BaMnGaF7 [C2/c, no. 15]
functional: r2SCAN+U
max. atomic moment: 4.24 Bohr magnetons
magnetic polarization J: 0.00 T
min(E_non-FM) − E_FM: -6 meV per magnetic atom